{"compound": "orthorhombic YAu3Al2", "space_group": "Cmmm", "method": "r2SCAN meta-GGA", "wavelength of the reflectance dip [nm]": 510, "reflectance R(λ_dip) [%]": 46}
{"compound": "Sc2PtSe", "space_group": "Cmcm", "method": "r2SCAN meta-GGA", "wavelength of the reflectance dip [nm]": 420, "reflectance R(λ_dip) [%]": 34}
{"compound": "hexagonal SrPd2Cu3", "space_group": "P6/mmm", "method": "r2SCAN meta-GGA", "wavelength of the reflectance dip [nm]": 440, "reflectance R(λ_dip) [%]": 45}
{"compound": "SrCaNi4Si2", "space_group": "P-6m2", "method": "r2SCAN meta-GGA", "wavelength of the reflectance dip [nm]": 570, "reflectance R(λ_dip) [%]": 43}
{"compound": "Zr3Mn2In3", "space_group": "P-62m", "method": "r2SCAN meta-GGA", "wavelength of the reflectance dip [nm]": 420, "reflectance R(λ_dip) [%]": 46}
{"compound": "ScZr2Ru4Al", "space_group": "R-3m", "method": "r2SCAN meta-GGA", "wavelength of the reflectance dip [nm]": 680, "reflectance R(λ_dip) [%]": 42}
{"compound": "tetragonal ScAg8Al4", "space_group": "I4/mmm", "method": "r2SCAN meta-GGA", "wavelength of the reflectance dip [nm]": 460, "reflectance R(λ_dip) [%]": 52}
{"compound": "tetragonal Ru4RhAl5", "space_group": "P4/mmm", "method": "r2SCAN meta-GGA", "wavelength of the reflectance dip [nm]": 530, "reflectance R(λ_dip) [%]": 31}